Simulation summary

Calculations on the band of the symmetric Si-C stretch of CH3 bonded to Si (mixed with the motion of the slab's own bonds; symmetric Si-O stretch of O bonded to two Si; one mode per cell) at the reacting site after the step O-H* + SiMe3(NMe2) → O-SiMe2(NMe2)* + CH4 on amorphous SiO2 with 4.1 OH per nm² (1.5 nm² cell) with r2SCAN+rVV10 (remark: one small patch, and a learned potential made the glass; noisy force constants; the product may have lower forms; less sure, as it couples to atoms that were held) yield a fraction of the band's vibrational character from the assigned motion of 19 %.